DFT results

Compound, Symmetry, Theory, Calculated electronic band gap [eV]
orthorhombic SnNiRuSi, Pmn2₁, GGA-PBE, 0.00